gas-phase reaction TeHEt → Te + C2H6 by PBE0-D3(BJ) (remark: not checked against measurements; spin-orbit coupling is treated only roughly) → reaction enthalpy at 298 K 75.0 kJ/mol, reaction entropy at 298 K and 1 bar 95 J/(mol K)
polar orthorhombic (Pca21) HfO2 with Sb on 18.8% of the cation sites and compensating vacancies on 4.69% of the O sites, stress-free, one quasi-random Hf26Sb6O61 cell, single domain, axis 1 the long one and 3 along the polarization as counted from fluorite by LDA (remark: not checked against measurements) → elastic constant C11 315 GPa, elastic constant C22 316 GPa, elastic constant C33 323 GPa, elastic constant C23 117 GPa, elastic constant C13 100 GPa, elastic constant C12 123 GPa
TlHg3 (Pm-3m), r²SCAN geometry by r2SCAN+SOC + Boltzmann transport with a constant relaxation time (remark: the same calculation in r2SCAN missed its lab check on Hall coefficients for a constant mean free path) → ordinary weak-field Hall coefficient at 295 K (negative if electron-like) -4.47 ×10⁻¹⁰ m³/C
the aqueous reaction H3PO4 + GaCl2(PH2)(H2O) → P(O)(OH)2(OGaCl2(H2O)) + PH3, undissociated molecules at 1 mol/L in pure water, no explicit solvent by ωB97M-V/SMD//B3LYP-D4 (remark: checked against only a few measurements) → Gibbs energy of reaction at 25 °C -40.7 kJ/mol, electronic energy of reaction -47.3 kJ/mol
CH2CCH2 adsorbed on the Al/Rh termination of RhAl(110) by detailed balance with unit sticking on RPBE//rev-vdW-DF2 (remark: the same calculation in rev-vdW-DF2 missed its lab check on binding energies) → log10 of the desorption rate constant in s⁻¹ (200 °C) 11.4, log10 of the desorption rate constant in s⁻¹ (300 °C) 12.4, log10 of the desorption rate constant in s⁻¹ (400 °C) 13.2
sinoite (Si2N2O), B-H pair (B_Si–H_i), charge 0, C1 symmetry, local vibrational mode: the highest of 2, mainly a stretch of O-H by r2SCAN → isotope shift of the harmonic wavenumber (D in place of the defect's H) -1032.4 cm-1, harmonic H/D wavenumber ratio (D in place of the defect's H) 1.374, isotope shift of the harmonic wavenumber (¹⁸O in place of ¹⁶O at an O 0.96 Å from the defect's H) -12.4 cm-1
initially unpassivated iridium (111) surface with fluorine adsorbed to an areal density of 7.9 atoms/nm², removal of one surface atom as IrF6(g), surface unit cell of 0.76 nm² by RPBE//r2SCAN+rVV10 (remark: not checked against measurements; an upper bound) → removal energy (at the easiest site found, with any ligands taken from the surface) 3.87 eV
amorphous Al2SiO5 network, one He atom by r2SCAN+rVV10 (remark: not checked against measurements; a learned potential made the glass) → barrier to permeation (highest point of the easiest path through the glass, relative to the free gas, median over 5 cells) 0.92 eV, barrier to permeation with zero-point energy (highest point of the easiest path through the glass, relative to the free gas, median over 5 cells) 1.00 eV